First-principles data

Ca3Pt2Sb3 (Cmcm) by r2SCAN -> Vzz(Pt) 13.4 ×10²¹ V/m², ηQ(Pt) 0.25
Sr2LaIr (Amm2) by r2SCAN+rVV10 -> Vzz(Ir) -12.9 ×10²¹ V/m², ηQ(Ir) 0.33
W3MnIr4 (I4/mmm) by r2SCAN -> Vzz(Ir) 1.43 ×10²¹ V/m², ηQ(Ir) 0.85
ScPtGaGe (C2/m) by r2SCAN -> Vzz(Pt) 9.73 ×10²¹ V/m², ηQ(Pt) 0.36